gas-phase dissociation SiH2(OMe)2⁺ → SiH2(OMe)⁺ + OCH3 by ωB97M-V//ωB97X-D3(BJ) (remark: not checked against measurements) => dissociation energy D_0 2.01 eV
the gas-phase dissociation CoMe(CO)4⁺ → CoMe(CO)3⁺ + CO by ωB97M-V//ωB97X-D3(BJ) (remark: not checked against measurements; far from the other functionals; the double hybrid and the other functionals disagree) => dissociation energy D_0 0.77 eV